We ran HISS + one-dimensional multiphonon theory with HSE06 coupling on the F_{i}–F_{i} center in InGaZnO4 in P2/m, No. 10 (ordered cations, spin moment of 1 μB in the -1 charge state and 0 μB in the -2 charge state, with the -2 state in a metastable geometry) (remark: one charge is never the lowest (negative U); from an extrapolated curve; other routes probably dominate; such values missed their lab check badly, and real capture can be far faster) and found that its hole trapping cross-section at room temperature, direct multiphonon mechanism, trap charge -2 before capture is 2.9e-16 cm².

We ran r²SCAN on HSE06 geometries on the Al_{Hf}–Al_{Zr} center in ordered Hf0.5Zr0.5O2 in Pc, No. 7 (polar orthorhombic phase, Hf and Zr in alternate (001) planes, charge -1, spin 1/2, about C1 symmetry, nucleus: Al with 6 O at 1.90 to 2.16 Å, part of the defect, 4.28 Å from the atom with the most spin) (remark: this charge is never the stable one) and found that its ²⁷Al nuclear quadrupole coupling constant (NQCC) is 3.17 MHz and its net spin within the atom's Voronoi cell is 0.000 electrons.

We ran HSE06-D3(BJ)//r²SCAN+rVV10 on the etch step (*N)2(*NH)Si(SH) + HCl(g) → (*N)2(*NH)SiCl + H2S(g) (HCl replacing SH) on β-Si3N4(0001) with 6.0 NH2 and 6.0 NH per nm² (1.50 nm² cell) (remark: r2SCAN+rVV10 missed its lab check on barriers; a higher saddle may lie on the way; a lower path may exist; the saddle may be that of another motion) and found that its ΔETS vs. isolated reactants is 1.35 eV and its reverse activation energy relative to the adsorbed products is 1.96 eV.

When a Ga atom (bonded to 4 O; to 5 O without the defect; 3.84 Å from the defect) at an O vacancy (charge +2; the missing O was bonded to 3 In and 1 Zn; nearest metals In at 2.1 Å, In at 2.4 Å, In at 2.7 Å, Zn at 2.8 Å and Zn at 3.4 Å) in amorphous indium gallium zinc oxide with an atomic ratio of In:Ga:Zn = 2:1:3 is calculated with HSE06 on r²SCAN geometries (remark: such values missed their lab check; a learned potential made the glass; includes a lasting rearrangement of the glass), the ⁷¹Ga quadrupole coupling constant (C_Q) is 24.4 MHz.

When the aqueous cleavage of the Si-O bond of Si(CH=CH2)(CH3)2-OSiH3 (a cluster model of a silylated oxide or low-k film) by HF2⁻ (3 extra explicit H2O, [etchant] = 1 M, associative pathway) is calculated with PBE0-D3(BJ)/SMD//B3LYP-D4 (remark: this method missed its lab check; the change with temperature is unreliable), the common logarithm of the transition-state theory (TST) rate per bond per second in 1 molar etchant at 80 °C is -1.1.

We ran r²SCAN+rVV10 with HSE06 band edges on the point defect F_{Se} in orthorhombic Sb2Se3 in Pnma, No. 62 (Wyckoff 4c, CN = 3 (Sb), d_avg = 2.87 Å) (remark: this method missed its lab check on levels) and found that its ZPL for capture of a valence-band hole (initial charge state -1) is 0.98 eV.

When CuPd in Pm-3m, No. 221 (under uniaxial tension along [111], all other stress components relaxed) is calculated with r2SCAN, the transverse strain ε_[1-10] under an applied tensile strain of 1% is -0.3 %, the transverse strain ε_[1-10] under an applied tensile strain of 2.5% is -0.7 %, the transverse strain ε_[1-10] under an applied tensile strain of 5% is -1.3 % and the transverse strain ε_[1-10] under an applied tensile strain of 7.5% is -1.9 %.

When a vacant In site close to the coherent, pseudomorphic In0.5Ga0.5As/InP(001) interface (5.1-Å depth into In0.5Ga0.5As relative to interface 1, bonded to 4 As atoms) is calculated with r2SCAN (remark: one site in one model; shallow levels aren't counted; the defect moves or rebonds away from this site), the stable charge from the valence band maximum to the conduction band minimum of In0.5Ga0.5As is 1 e.

We ran TASK on r²SCAN geometries on 4H-SiC (P63mc) with N on 0.781% of the Si sites (3.8×10²⁰ cm⁻³) (periodic array of neutral dopants, site beside 4 C (quasi-cubic), at the undoped r2SCAN lattice, site symmetry m, no spin-orbit coupling) (remark: not checked against measurements; another form is close in energy, and other methods may prefer it) and found that its computed mean energy of the 2nd-lowest spin-minority impurity band within the band gap above the VB edge is 2.21 eV, its computed bottom of the second-lowest minority-spin impurity band in the gap above the valence band edge is 2.02 eV, its computed maximum energy of the second-lowest minority-spin in-gap impurity band above the VBM is 2.31 eV, its filling fraction of the second-lowest in-gap impurity band in the minority-spin channel is 0.0 %, its N share of the second-lowest minority-spin impurity band in the gap is 28 % and its fraction of the second-lowest minority-spin in-gap impurity band localized on the neighbors of N is 32 %.

When the reaction NH3 → NH2* + H* (dissociative adsorption) on bare monoclinic WO3(001) (1.08 nm² cell) is calculated with r²SCAN+rVV10 (remark: this method missed its lab check on barriers; the saddle may be that of another motion), the activation energy with respect to the adsorbed reactant is 1.97 eV, the energy of the transition state above the separated reactants is 0.40 eV and the backward reaction barrier is 0.04 eV.

We ran HSE06 on the Si_{Al}–Vac_{Al} center in AlN (charge +1, spin 3/2, about C1 symmetry, nucleus: Al with 4 N at 1.87 to 1.89 Å, 1.87 Å from the atom with the most spin) (remark: the ground state is unsure; the isotropic part lacks core polarization) and found that its ²⁷Al principal hyperfine constant Aii (smallest in magnitude) is -8.89 MHz, its principal ²⁷Al hyperfine coupling of second-largest magnitude is -10.0 MHz and its largest-magnitude principal value of the ²⁷Al hyperfine tensor is -10.1 MHz.

When an OH-treated Ga dangling bond (N3 back-bonded) near the Si3N4/GaN interface on the polar faces (0.6 Å inside GaN from interface 1, Si3N4/GaN on the (0001) Ga face) is calculated with HISS (remark: one site in one model; the site was built around H, so may be tight; a lower structure may be missing; its depth differs with its charge; not checked against measurements), the OH-radical binding energy (bound if >0), q = 0 before and after binding is 4.53 eV, the binding energy (positive if bound) relative to a free OH radical, Fermi level at the VBM of GaN is 1.53 eV, the OH binding energy vs. the free radical, positive when bound, EF at GaN mid-gap is 3.56 eV and the binding energy (positive if bound) relative to a free OH radical, Fermi level at the CBM of GaN is 4.14 eV.

When the reaction Ge-Se + H2 → Ge-H + H-Se of one molecule with one Ge-Se bond in GeSe2 with an amorphous structure (transition state of the reaction at one 2.53 Å bond chosen for a low-energy saddle point, where the Ge under attack has 3 Se neighbours and the leaving Se has 2 Ge, its other bond lying at 89° to this one) is calculated with r²SCAN+rVV10 (remark: a learned potential made the glass), the imaginary normal-mode frequency with the remainder of the glass matrix immobilized is 121 1/cm, the d(Ge–Se) between the attacked and leaving atoms is 4.50 Å, the Ge–H distance (attacked atom to the molecule's attacking atom) is 2.02 Å, the d(H_attacking–H_transferred) is 0.80 Å and the d(Se_leaving–H_transferred) is 2.24 Å.

We ran LAK on N on O's site in a stack of amorphous SiO2 between TaN(001) electrodes with 4.0 more O per nm² (in a-SiO2, 9.5 Å from the outermost atomic plane of the electrode at interface 1, coordinated by 2 Si, 8.0×10¹³ cm⁻²) (remark: one site in one model; a level is partly filled, so the charge isn't a whole one) and found that its defect-to-electrode electron transfer (Bader charge analysis) is -0.32 and its Bader charge of the N atom is -2.21 e.

We ran RPBE ΔSCF on r²SCAN+rVV10 geometries on an N atom (in C6H18HfN3; bonded to 2 C and Hf; one of 2 alike) of the adsorbed product of the step Hf(NMe2)4 → Hf(NMe2)3* + NMe2* on W(110), with half a layer of O in threefold hollows (2×1) (coverage 0.88 per nm²) (remark: not checked against measurements; the product may have lower forms; the hole is probably overscreened in this small cell) and found that its vacuum-referenced N 1s binding-energy shift (work function of the adsorbate-free surface added) vs. N bonded to 2 C and Hf in gas-phase tetrakis(dimethylamino)hafnium is 0.03 eV.

When the short-circuited TiN(111)/Pca2_1-Hf0.5Zr0.5O2(001)/TiN(111) heterostructure with each electrode terminated by its Ti plane (8 cation planes thick, ordered alloy, rock-salt TiN strained to fit the film, abrupt single-domain model, polarization counted from cubic fluorite, with 1/2 O removed and 1/2 N added for each outermost cation at its top interface, polarized away from the top interface) is calculated with RPBE on r²SCAN+rVV10 geometries (remark: the same calculation in HSE06 missed its lab check; the film became distorted at an interface), the electron injection barrier at the electrode from which the polarization points away is 1.01 eV, the EC − EF at the interface that the polarisation points towards is 0.34 eV, the hole injection barrier at the electrode from which the polarization points away is 3.11 eV and the hole injection barrier at the electrode to which the polarization points is 3.78 eV.

We ran r2SCAN on an O atom (bonded to 3 Ga; 3.20 Å from the defect) at an O vacancy holding two H (charge +2; as one H on metal and a hydroxyl; the missing O was bonded to 3 Ga; nearest metals Ga at 1.8 Å, Ga at 1.9 Å, Ga at 2.3 Å, Ga at 3.0 Å and Ga at 3.7 Å) in amorphous Ga2O3 (remark: not checked against measurements; a learned potential made the glass; without the cell's charged background, about 0.2 eV higher per unit of positive charge; with the core hole its sign may differ) and found that its initial-state O 1s core-level shift (CLS) from the mean O binding energy in the defect-free film is -0.10 eV and its initial-state O 1s core-level binding energy shift relative to the same atom in the defect-free structure is 0.13 eV.

When the point defect P_{O} in bixbyite In2O3 (charge +2, spin 1/2, about C1 symmetry, nucleus: O with 1 P at 1.61 Å and 2 In at 2.25 to 2.26 Å, 1.61 Å from the atom with the most spin) is calculated with HSE06 (remark: this charge is never the stable one), the isotropic hyperfine interaction with the oxygen-17 nucleus is -11.1 MHz, the ¹⁷O dipolar hyperfine coupling T (A∥ = a_iso + 2T) is -18.5 MHz, the CQ(¹⁷O) is 6.31 MHz, the quadrupole asymmetry parameter is 0.88, the net spin within the atom's Voronoi cell is 0.103 electrons and the site-projected net spin of s character (PAW sphere) is 0.002 electrons.

We ran RPBE ΔSCF on r²SCAN+rVV10 geometries on a C atom (in C2H5Ga; bonded to 2 H, C and Ga) of reacted GaEt3 (split into C2H5Ga (on Pt) and 2 × C2H5 (on Pt)) on pristine Pt(111) (coverage 0.94 × 10¹⁴ cm⁻²) (remark: not checked against measurements; other products may be lower) and found that its core-level C 1s binding-energy shift (relative to C bonded to 2 H, C and Ga in gaseous GaEt3, after adding the adsorbate-free surface's work function) is -0.13 eV.

When the conversion of adsorbed AlH3Cl and adsorbed RuCl3 into adsorbed RuHCl3 and adsorbed AlH2Cl on Al/Ru-terminated RuAl(110) is calculated with rev-vdW-DF2 (remark: this method missed its lab check; the path may rise further; only an estimate, as no saddle converged), the activation energy relative to the separately adsorbed reactants is 0.15 eV.

We ran LAK on r²SCAN geometries on an O atom (bonded to 2 In and 1 Ga; to 3 In without the defect; 2.74 Å from the defect) at an O vacancy holding two H (charge 0; as two H on metals; the missing O was bonded to 2 In, 1 Ga and 1 Zn; nearest metals Zn at 1.7 Å, Ga at 2.0 Å, In at 2.8 Å, In at 2.8 Å and In at 3.2 Å) in amorphous indium gallium zinc oxide with an atomic ratio of In:Ga:Zn = 3:2:1 (remark: such values missed their lab check; a learned potential made the glass; includes a lasting rearrangement of the glass) and found that its NQCC C_Q for ¹⁷O is 5.07 MHz.

We ran PBEsol ΔSCF on r²SCAN+rVV10 geometries on an N atom (in C6H8N, which has no bond to the surface; bonded to 3 H and C; donating 3 H bonds to O) of reacted aniline (turned into C6H8N (with H from the slab, with no bond to the surface)) on hydroxyl-terminated alpha-Al2O3(0001) with 5.1 terminal and 5.1 bridging OH groups per square nanometer (coverage 0.73 × 10¹⁴ cm⁻²) (remark: not checked against measurements; other products may be lower) and found that its N 1s core-level shift with respect to N bound to 2 H and C in gaseous aniline is 1.38 eV.

We ran PBEsol on HSE06 geometries on the F_{O}–Y_{Hf} center in polar orthorhombic HfO2 in Pca2_1, No. 29 (charge -1, spin 1/2, on the O site with 3 Hf at a mean 2.10 Å, about C1 symmetry, nucleus: Hf with 7 O at 2.06 to 2.22 Å, 3.38 Å from the atom with the most spin) (remark: hardly checked against measurements for such a metal; this charge is never the stable one; the electron may be partly the host's own; the orbital term is left out, and may be large; the isotropic part lacks core polarization) and found that its isotropic hyperfine coupling constant of ¹⁷⁷Hf is 29.0 MHz and its ¹⁷⁷Hf dipolar HFC A_dip (A∥ = A_iso + 2A_dip) is -1.12 MHz.

When the band of the symmetric C-H stretch of CH3 bonded to Ga (one mode per cell) at the reacting site after the step GaMe3 → GaMe2* + Me* on bare Mo(110) (1.1 nm² cell) is calculated with PBEsol (remark: the product may have lower forms), the average bond length for the stretching mode is 1.102 Å.